DFT results

1. BiGaO3 (R-3), S substituting for O, 1 in 24: GGA-PBEsol energy of substitution 2.18 eV
2. hexagonal Co2Al5 (P6_3/mmc), Pb-on-Al substitution (PbAl) (next to 6 Al and 6 Co), 1-in-20 replacement: PET-OMat-S (machine-learned potential) energy of substitution 3.36 eV
3. monoclinic Li2CuO2 (C2/m), S-on-O substitution (SO), 1-in-12 replacement: GGA-PBEsol energy of substitution 2.44 eV
4. Ti4PdS8 (C2/m), Cl substituting for S (site 1 of 3), 1 in 16: HSE (remark: doubtful: it includes the strain energy of another functional's geometry) energy of substitution -0.26 eV
5. trigonal ZrTa5Al2C4 (P-3m1), vanadium-on-Ta substitution (site 3 of 3), 1-in-20 replacement: SevenNet-l3i5 (machine-learned potential) energy of substitution 0.63 eV
6. pyrite-type PbO2 (Pa-3), Bi substituting for Pb, 1 in 16: vdW-DF-cx (remark: doubtful: it includes the strain energy of another functional's geometry) energy of substitution -0.83 eV
7. rhombohedral SnB2TiO6 (R-3), Ta-on-Ti substitution (TaTi), 1-in-4 replacement: HSE (remark: doubtful: it includes the strain energy of another functional's geometry) energy of substitution 1.23 eV
8. monoclinic Sr2LuBiO6 (P2_1/c), Hf-on-Lu substitution (HfLu), 1-in-4 replacement: r²SCAN (remark: doubtful) energy of substitution -0.44 eV
9. orthorhombic Y2ZnAl (Amm2), Cd-on-Zn substitution (CdZn), 1-in-6 replacement: GGA-PBEsol energy of substitution 0.07 eV
10. monoclinic La3YPt8 (Cm), Cu-on-Pt substitution (CuPt) (site 1 of 4), 1-in-24 replacement: r²SCAN energy of substitution 1.15 eV
11. rhombohedral TiTaC (R3m), Zr-on-Ta substitution (ZrTa) (site 1 of 2), 1-in-8 replacement: r2SCAN+rVV10 energy of substitution -0.03 eV
12. Al4PAs3 (I-42m), Ge substituting for P, 1 in 5: MACE-MPA-0+D3(BJ) (machine-learned potential) energy of substitution 1.97 eV
13. orthorhombic Ba2Ag4Bi3Sb (C222), Ge-on-Bi substitution (GeBi) (5-fold site), 1-in-9 replacement: HSE energy of substitution 0.65 eV
14. BaIrZnIn (R3m), Cu substituting for Zn, 1 in 8: N12 (remark: doubtful: it includes the strain energy of another functional's geometry) energy of substitution 0.52 eV
15. tetragonal KNaCdSnS4 (I-4), Au-on-Cd substitution (AuCd), 1-in-4 replacement: r²SCAN energy of substitution 2.00 eV
16. In2Ga4BP7 (Cm), Pb substituting for In (site 2 of 2), 1 in 4: HSE (remark: doubtful: it includes the strain energy of another functional's geometry) energy of substitution 2.12 eV
17. Cu2CdSnS2Se2 (Fmm2), Bi substituting for Sn, 1 in 4: DFT-LDA (remark: doubtful: it includes the strain energy of another functional's geometry) energy of substitution 1.22 eV
18. Ti2VMoC4 (R3m), Nb substituting for Ti (site 1 of 2), 1 in 8: HSE (remark: doubtful: the cell isn't fully relaxed) energy of substitution 0.24 eV
19. Ti3Se4 (P63/m), Re substituting for Ti, 1 in 12: r²SCAN energy of substitution 3.21 eV
20. trigonal InSiTe3 (P-31m), Fe-on-In substitution (FeIn), 1-in-6 replacement: vdW-DF (remark: doubtful: it includes the strain energy of another functional's geometry) energy of substitution 1.44 eV
21. trigonal MnFe5Ge3 (P-31m), Mo-on-Mn substitution (MoMn) (8-fold site), 1-in-4 replacement: SevenNet-0 (machine-learned potential) energy of substitution -0.13 eV
22. Au5In (P4/mmm), Ag substituting for Au (next to 9 Au and 1 In), 1 in 20: r²SCAN energy of substitution -0.10 eV
23. monoclinic KTlTe5 (Cm), Si-on-Tl substitution (SiTl), 1-in-4 replacement: r²SCAN energy of substitution 1.81 eV
24. rhombohedral Ti2VMo2 (R-3m), Nb-on-Ti substitution (Nb_Ti), 1-in-14 replacement: GGA-PBEsol energy of substitution 0.03 eV